DFT results

crystal & space group & method & theoretical band gap [eV] & lab value \\
\hline
cubic SiO$_2$ & Ia$\bar{3}$d & DFT-HSE06 & 7.59 & SiO2 (amorphous, fused silica): band gap = 9.0 eV (298 K) \\